First-principles data

inverse weberite ZnFeF₅·2H₂O by r²SCAN with spin–orbit coupling => orbital moment μL of Fe for b-axis magnetisation 0.011 μB, orbital magnetic moment of iron with spins along c 0.011 μB